## HfTaIr6 intermetallic (Fm-3m)
HSE results
remark: doubtful: it includes the strain energy of another functional's geometry
TaIr3–HfIr3 mixing energy (Pm-3m endmembers as reference): -17.45 meV/atom